DFT results

With r2SCAN, we obtain for monoclinic KTi(CO₃)(PO₄) (No. 4) an electron effective mass of 18.00 m_e.

With r2SCAN, we obtain for Ba2AmSbO6 (R-3) an electron effective mass of 3.10 m_e.

With r2SCAN+rVV10, we obtain for monoclinic RbAgZn<sub>2</sub>Cl<sub>6</sub> (#15) an electron effective mass of 0.45 m_e.

Calculations on orthorhombic CaZnZr<sub>2</sub>N<sub>4</sub> (#63) with r2SCAN yield an electron effective mass of 0.64 m_e.

With r2SCAN, we obtain for monoclinic Nd<sub>2</sub>O<sub>2</sub>(O<sub>2</sub>) (#12) an electron effective mass of 0.92 m_e.

With r2SCAN+rVV10, we obtain for monoclinic C<sub>3</sub>H<sub>3</sub>O<sub>3</sub>F<sub>4</sub> (#15) an electron effective mass of 4.80 m_e.

Calculations on monoclinic strontium gadolinium tantalate (#14) with r2SCAN yield an electron effective mass of 0.82 m_e.

With r2SCAN, we obtain for monoclinic Ag<sub>2</sub>Cr<sub>3</sub>NbS<sub>8</sub> (#5) an electron effective mass of 0.66 m_e.

With r2SCAN, we obtain for K2Sn2Si2O7 (P-3m1) an electron effective mass of 0.56 m_e.

With r2SCAN+rVV10, we obtain for C7H7NO4 (Pna21) an electron effective mass of 4.40 m_e.

Calculations on CaPaBr6 (C2/m) with r2SCAN+rVV10 yield an electron effective mass of 6.40 m_e.

With r2SCAN+rVV10, we obtain for monoclinic RbTlBeBr<sub>4</sub> (#11) an electron effective mass of 1.60 m_e.

Calculations on orthorhombic Li<sub>2</sub>RuH<sub>6</sub> (#71) with r2SCAN yield an electron effective mass of 0.34 m_e.

Calculations on rhombohedral CaPd(CO<sub>3</sub>)<sub>2</sub> (#148) with r2SCAN yield an electron effective mass of 18.00 m_e.

Calculations on orthorhombic cupric fluoride (#65) with r2SCAN yield an electron effective mass of 2.00 m_e.

With r2SCAN, we obtain for Rb4IO5 (I4) an electron effective mass of 3.80 m_e.